- BaRuSi (P4/nmm): r2SCAN+rVV10 formation enthalpy -0.61 eV atom⁻¹
- NaTcH8 (Amm2): r²SCAN formation enthalpy -0.04 eV atom⁻¹